Simulation summary

When an In atom (neighbours O at 2.15, 2.15, 2.19, 2.19, 2.23 and 2.24 Å; nearest metal Ga at 2.96 Å; 4.83 Å from the defect) at an O vacancy (charge +1; the missing O was bonded to 1 In, 1 Ga and 1 Zn; nearest metals Ga at 1.7 Å, Zn at 2.1 Å, In at 2.2 Å, Zn at 2.8 Å and Zn at 3.0 Å) in amorphous InGaZnO4 is calculated with r2SCAN (remark: not checked against measurements; a learned potential made the glass; this method's Ga and In couplings were 30 to 70% too small in two measured radicals; the isotropic part lacks core polarization; this form is never the stable one in HSE06), the isotropic ¹¹⁵In hyperfine coupling is 38.6 MHz, the principal ¹¹⁵In hyperfine value (smallest in size) is 37.2 MHz, the principal ¹¹⁵In hyperfine value (middle in size) is 37.4 MHz and the principal ¹¹⁵In hyperfine value (largest in size) is 41.1 MHz.
When an O atom (of a hydroxyl; neighbours Ga at 1.89 Å (which has 3 O), In at 2.13 Å (6 O); H at 1.008 Å; 1.01 Å from the defect) at an O vacancy holding two H (charge +2; as one H on metal and a hydroxyl; the missing O was bonded to 2 In, 1 Ga and 1 Zn; nearest metals Ga at 1.9 Å, Zn at 2.4 Å, In at 2.7 Å, In at 3.0 Å and In at 3.7 Å) in amorphous In-Ga-Zn oxide (In:Ga:Zn = 3:2:1) is calculated with r²SCAN ΔSCF (remark: a learned potential made the glass; without the cell's charged background, about 0.2 eV higher per unit of positive charge), the core-level O 1s binding-energy shift (relative to its element's mean in the defect-free film) is 1.57 eV.
When CF adsorbed on H-terminated Si(100)-(2×1) with one H per dimer atom (coverage 0.85 per nm², reacted: its C on 2 Si, inserted into a surface bond, and in the surface 1 Si-Si bond opened) is calculated with HSE06-D3//r²SCAN+rVV10 (remark: not checked against measurements), the reactive adsorption energy from the gas (negative if exothermic) is -3.41 eV.
When a surface Ru atom (bonded to 9 Ru, and to F of the adsorbate; level with the adsorbate-free surface's top heavy atom; one of 2 alike) beside intact adsorbed SF4 on Ru(0001) (clean surface) (adsorbed at an areal density of 0.99/nm²) is calculated with r²SCAN on r²SCAN+rVV10 geometries (remark: at best metastable, as a reacted form is lower), the Bader charge of Ru (ground state) is 0.16 e and the Bader charge of Ru (with the core hole, counting its charge) is -0.13 e.